Task: estimate the PET-OMat-S (machine-learned potential) result for the (10-11) surface plane of Pd₄Ag (No. 166) (9.5 Å film).
Answer: E_surf 1.39 J/m^2

Q: What does optPBE-vdW give for the (001) surface plane of Hf₂CoNi₆ (No. 12) (5.9 Å film) (remark: doubtful: it includes the strain energy of another functional's geometry)?
A: The E_surf is 2.27 J/m^2.

Task: estimate the GGA-PBEsol result for the (010) surface plane of Ag₂HgGeSSe₃ (No. 8) (12.4 Å film).
Answer: E_surf 0.35 J/m^2

Task: estimate the r²SCAN result for the (100) surface plane of CsRbPdSe₂ (No. 44) (15.3 Å film).
Answer: E_surf 0.65 J/m^2

Q: What does PET-OMat-S (machine-learned potential) give for the (100) surface plane of VCrFe (No. 129) (5.7 Å film)?
A: The E_surf is 3.03 J/m^2.

Q: What does r²SCAN give for the (010) surface plane of Mg₂SiO₄ (No. 70) (9.3 Å film)?
A: The E_surf is 0.93 J/m^2.

Q: What does GGA-PBEsol give for the (010) surface plane of CaV₂O₆ (No. 15) (9.8 Å film)?
A: The E_surf is 0.48 J/m^2.

Q: What does HSE give for the (100) surface plane of LaIrSbO (No. 129) (12.6 Å film) (remark: doubtful: it includes the strain energy of another functional's geometry)?
A: The E_surf is 1.01 J/m^2.

Q: What does MACE-MPA-0 (machine-learned potential) give for the (11-20) surface plane of ZrTi₂VN₄ (No. 166) (7.5 Å film)?
A: The E_surf is 2.06 J/m^2.

Q: What does GGA-PBEsol give for the (111) surface plane of Ca₆Sn₂O (No. 225) (22.5 Å film)?
A: The E_surf is 0.90 J/m^2.

Task: estimate the MEAM (force field) result for the (10-10) surface plane of CoPt₂ (No. 189) (12.6 Å film).
Answer: E_surf 1.82 J/m^2

Task: estimate the HSEsol result for the (101) surface plane of MgHf₂Ir₃ (No. 123) (9.0 Å film) (remark: doubtful: it includes the strain energy of another functional's geometry).
Answer: E_surf 2.56 J/m^2

Q: What does r²SCAN give for the (100) surface plane of TlGaSe₂ (No. 140) (8.0 Å film)?
A: The E_surf is 0.20 J/m^2.

Task: estimate the LDA result for the (010) surface plane of Rb₂HOBr (No. 11) (8.8 Å film) (remark: doubtful: it includes the strain energy of another functional's geometry).
Answer: E_surf 0.27 J/m^2

Task: estimate the optPBE-vdW result for the (11-20) surface plane of LaAuCu₂ (No. 160) (6.4 Å film) (remark: doubtful: it includes the strain energy of another functional's geometry).
Answer: E_surf 1.05 J/m^2

Task: estimate the PET-MAD-S 1.6 (machine-learned potential) result for the (11-20) surface plane of NaBeP (No. 194) (9.2 Å film).
Answer: E_surf 1.05 J/m^2

Task: estimate the LDA+U result for the (0001) surface plane of Mg₃V₂O₈ (No. 166) (4.6 Å film) (remark: doubtful: it includes the strain energy of another functional's geometry).
Answer: E_surf 2.33 J/m^2

Task: estimate the MACE-MPA-0 (machine-learned potential) result for the (101) surface plane of Ba₄SnP (No. 123) (9.1 Å film).
Answer: E_surf 0.22 J/m^2

Q: What does LDA give for the (001) surface plane of Ta₃Al₂C (No. 213) (7.0 Å film) (remark: doubtful: it includes the strain energy of another functional's geometry)?
A: The E_surf is 3.32 J/m^2.

Q: What does EAM (force field) give for the (110) surface of Ta4W5Mo (P4/mmm) (6.8 Å film)?
A: The E_surf is 2.24 J/m^2.

Task: estimate the LDA result for the (100) surface plane of Cd₃Zn₂S₃Te₂ (No. 119) (6.3 Å film) (remark: doubtful: it includes the strain energy of another functional's geometry).
Answer: E_surf 0.46 J/m^2

Task: estimate the vdW-DF2 result for the (11-20) surface of Ti2GeN (R-3m) (9.0 Å film) (remark: doubtful: it includes the strain energy of another functional's geometry).
Answer: E_surf 1.38 J/m^2

Task: estimate the HSE result for the (110) surface plane of Fe₃Co₂Pd (No. 123) (3.8 Å film) (remark: doubtful: it includes the strain energy of another functional's geometry).
Answer: E_surf 2.10 J/m^2

Task: estimate the GGA-PBEsol result for the (001) surface plane of LaZr₈ (No. 139) (9.0 Å film).
Answer: E_surf 1.43 J/m^2